rhombohedral F6 Sr1 Ti1 (R-3m, rhombohedral) by r2SCAN -> ΔE(VB1–VB2) 0.45 eV
BaTe5 (Cmmm) by r2SCAN+rVV10 -> unscreened free-electron (Drude) plasma energy 3.77 eV, lowest of the three principal unscreened plasma energies 2.44 eV, energy of the lowest plasmon mode 13.04 eV, plasmonic quality factor −ε1/ε2 at 633 nm 0.76, fraction of incident sunlight absorbed by an opaque specimen 38 %, VLT (10 nm film) 24 %
monoclinic Ba1 O8 Ru1 V2 (C2/m, monoclinic) by r2SCAN -> average partial charge on barium by Bader partitioning 1.70 e, average partial charge on ruthenium by Bader partitioning 2.05 e, average partial charge on vanadium by Bader partitioning 2.24 e, average partial charge on oxygen by Bader partitioning -1.03 e
tetragonal Al1 As4 Ca2 Ni3 (P-4m2, tetragonal) by r2SCAN -> ρλ along the worst axis 37.5 ×10⁻¹⁶ Ω m²
triclinic H2 La1 Np1 O6 (P-1, triclinic) by r2SCAN shifted to the HSE06 gap -> lowest photon energy with direct absorption coefficient α_dir ≥ 1 μm⁻¹ 3.48 eV, calculated blueshift of the absorption onset from the bandgap 0.23 eV, lowest photon energy with direct absorption coefficient α_dir ≥ 10 μm⁻¹ 4.34 eV, direct optical absorption coefficient α at λ = 589 nm 0.00 per μm, photovoltaic efficiency limit of a 0.5 μm film from direct optical transitions 1.2 %
trigonal Au6 Ga1 La2 (P-3m1, trigonal) by r2SCAN -> absorptive part of the interband relative permittivity at 0.5 eV 111, absorptive part of the interband relative permittivity at 0.75 eV 58, absorptive part of the interband relative permittivity at 1 eV 39, absorptive part of the interband relative permittivity at 1.25 eV 27, absorptive part of the interband relative permittivity at 1.5 eV 23, absorptive part of the interband relative permittivity at 2 eV 19
trigonal B1 Br1 O3 Sr2 (P-3m1, trigonal) by r2SCAN -> shortest B–O distance 1.38 Å, shortest Sr–O distance 2.40 Å, shortest Sr–Br distance 3.21 Å
cubic Rh7 Ti1 (Fm-3m, cubic) by r2SCAN -> cell volume per atom 13.8 Å3/atom
monoclinic Au1 Se1 Te2 (C2/m, monoclinic) by r2SCAN+rVV10 -> Au 5d partial density of states at the Fermi level per eV per Au atom 0.13, Te 5s partial density of states at the Fermi level per eV per Te atom 0.024, Te 5p partial density of states at the Fermi level per eV per Te atom 0.54, Se 4p partial density of states at the Fermi level per eV per Se atom 0.59
cubic P1 Pt1 Sb1 (P213, cubic) by r2SCAN -> average partial charge on platinum by Bader partitioning -0.55 e, average partial charge on antimony by Bader partitioning 0.74 e, average partial charge on phosphorus by Bader partitioning -0.19 e
Co7Pt (Fm-3m) by r2SCAN -> real part ε1 of the complex permittivity for 633 nm light -8.6, Im(ε) at 633 nm 20
Ta4AlP (P4/mcc) by r2SCAN -> second-order elastic constant C11 334 GPa, second-order elastic constant C12 162 GPa, second-order elastic constant C13 148 GPa, second-order elastic constant C33 306 GPa, second-order elastic constant C44 104 GPa, second-order elastic constant C66 122 GPa
triclinic C14H6Cl2CuN2O8 (P-1, triclinic) by HSE06 -> calculated energy gap 3.56 eV
triclinic Cd2 Fe1 Np1 O6 (P-1, triclinic) by r2SCAN+U -> average Bader volume of Cd 15.0 Å3, average Bader volume of Fe 9.2 Å3, average Bader volume of Np 13.8 Å3, average Bader volume of O 12.7 Å3
rhombohedral Ag1 As1 O8 S2 (R-3, rhombohedral) by r2SCAN -> average partial charge on silver by Bader partitioning 0.81 e, average partial charge on arsenic by Bader partitioning 1.94 e, average partial charge on sulfur by Bader partitioning 4.04 e, average partial charge on oxygen by Bader partitioning -1.35 e
rhombohedral (CH6N3)(BF4) (R3m, rhombohedral) by r2SCAN+rVV10 -> average partial charge on carbon by Bader partitioning 1.87 e, average partial charge on hydrogen by Bader partitioning 0.50 e, average partial charge on boron by Bader partitioning 2.52 e, average partial charge on nitrogen by Bader partitioning -1.31 e, average partial charge on fluorine by Bader partitioning -0.86 e